| Formula | Symmetry | Method | Result |
|---|---|---|---|
| ZnBe3Se4 | No. 215 | DFT (r2SCAN) | Zn 3d orbital occupancy per atom 10; centre of gravity of the occupied Zn 3d states with respect to the top of the valence band -6.35 eV; Se 4p orbital occupancy per atom 4.6; centre of gravity of the occupied Se 4p states with respect to the top of the valence band -2.72 eV |
| MgMnF4 | No. 15 | r2SCAN+U | Mn 3d orbital occupancy per atom 5.1; centre of gravity of the occupied Mn 3d states with respect to the top of the valence band -1.58 eV; F 2p orbital occupancy per atom 5.8; centre of gravity of the occupied F 2p states with respect to the top of the valence band -4.15 eV |
| La2AgIrO6 | No. 148 | DFT (r2SCAN) | Ir 5d orbital occupancy per atom 6.4; centre of gravity of the occupied Ir 5d states with respect to the top of the valence band -4.36 eV; O 2p orbital occupancy per atom 4.8; centre of gravity of the occupied O 2p states with respect to the top of the valence band -3.60 eV |
| LaRhGe2 | No. 63 | DFT (r2SCAN) | La 5d orbital occupancy per atom 2.1; normalized first moment of the occupied La 5d projected density of states about EF -2.47 eV; La 4f orbital occupancy per atom 0.2; normalized first moment of the occupied La 4f projected density of states about EF -1.72 eV; Rh 4d orbital occupancy per atom 8.3; normalized first moment of the occupied Rh 4d projected density of states about EF -2.76 eV |
| Fr2AgSbBr6 | Fm-3m | r2SCAN+rVV10 | Ag 4d orbital occupancy per atom 9.9; centre of gravity of the occupied Ag 4d states with respect to the top of the valence band -3.26 eV; Sb 5s orbital occupancy per atom 2.0; centre of gravity of the occupied Sb 5s states with respect to the top of the valence band -8.40 eV; Sb 5p orbital occupancy per atom 2.2; Br 4p orbital occupancy per atom 5.5 |
| KTiI3 | No. 1 | r2SCAN+U+rVV10 | K 3p orbital occupancy per atom 6.0; centre of gravity of the occupied K 3p states with respect to the top of the valence band -14.32 eV; Ti 3d orbital occupancy per atom 2.7; centre of gravity of the occupied Ti 3d states with respect to the top of the valence band -1.19 eV; I 5p orbital occupancy per atom 5.5; centre of gravity of the occupied I 5p states with respect to the top of the valence band -2.78 eV |
| KMnPSe5 | No. 12 | r2SCAN+rVV10 | K 3p orbital occupancy per atom 6.0; centre of gravity of the occupied K 3p states with respect to the top of the valence band -13.54 eV; Mn 3d orbital occupancy per atom 5.4; centre of gravity of the occupied Mn 3d states with respect to the top of the valence band -3.26 eV; P 3p orbital occupancy per atom 3.0; Se 4p orbital occupancy per atom 4.5 |
| C7H5Cl2NO | No. 9 | r2SCAN+rVV10 | C 2p orbital occupancy per atom 2.6; centre of gravity of the occupied C 2p states with respect to the top of the valence band -5.04 eV; H 1s orbital occupancy per atom 0.7; centre of gravity of the occupied H 1s states with respect to the top of the valence band -6.27 eV; O 2p orbital occupancy per atom 4.7; centre of gravity of the occupied O 2p states with respect to the top of the valence band -3.34 eV |
| Zr3RhGa3 | No. 63 | DFT (r2SCAN) | Ga 4p orbital occupancy per atom 2.4; normalized first moment of the occupied Ga 4p projected density of states about EF -2.75 eV |
| SrPtIn | No. 189 | DFT (r2SCAN) | Pt 5d orbital occupancy per atom 9.3; normalized first moment of the occupied Pt 5d projected density of states about EF -2.94 eV; In 5s orbital occupancy per atom 1.4; normalized first moment of the occupied In 5s projected density of states about EF -5.43 eV; In 5p orbital occupancy per atom 2.3; normalized first moment of the occupied In 5p projected density of states about EF -2.60 eV |
| Nb2V3Ge | No. 166 | DFT (r2SCAN) | Ge 4p orbital occupancy per atom 3.1; normalized first moment of the occupied Ge 4p projected density of states about EF -3.74 eV |
| BaTe3O8 | No. 15 | DFT (r2SCAN) | Ba 5p orbital occupancy per atom 5.9; centre of gravity of the occupied Ba 5p states with respect to the top of the valence band -9.84 eV; Te 5s orbital occupancy per atom 1.2; centre of gravity of the occupied Te 5s states with respect to the top of the valence band -8.56 eV; Te 5p orbital occupancy per atom 1.7; centre of gravity of the occupied Te 5p states with respect to the top of the valence band -4.44 eV |
| Nb2C | No. 164 | DFT (r2SCAN) | Nb 4d orbital occupancy per atom 4.0; normalized first moment of the occupied Nb 4d projected density of states about EF -2.68 eV; C 2p orbital occupancy per atom 3.2; normalized first moment of the occupied C 2p projected density of states about EF -4.41 eV |
| NaAg2AcCl6 | R3 | r2SCAN+rVV10 | Ag 4d orbital occupancy per atom 9.9; centre of gravity of the occupied Ag 4d states with respect to the top of the valence band -1.92 eV; Ac 6d orbital occupancy per atom 1.5; Ac 5f orbital occupancy per atom 0.4; centre of gravity of the occupied Ac 5f states with respect to the top of the valence band -2.66 eV; Cl 3p orbital occupancy per atom 5.5 |
| Ti5Bi2As2 | Cmce | DFT (r2SCAN) | Ti 3d orbital occupancy per atom 3.0; normalized first moment of the occupied Ti 3d projected density of states about EF -1.85 eV; Bi 6s orbital occupancy per atom 1.7; normalized first moment of the occupied Bi 6s projected density of states about EF -11.59 eV; Bi 6p orbital occupancy per atom 3.8; normalized first moment of the occupied Bi 6p projected density of states about EF -3.22 eV |
| La3SnO6 | No. 148 | DFT (r2SCAN) | La 5d orbital occupancy per atom 1.2; centre of gravity of the occupied La 5d states with respect to the top of the valence band -3.23 eV; La 4f orbital occupancy per atom 0.2; centre of gravity of the occupied La 4f states with respect to the top of the valence band -2.50 eV; Sn 5s orbital occupancy per atom 1.2; centre of gravity of the occupied Sn 5s states with respect to the top of the valence band -4.98 eV |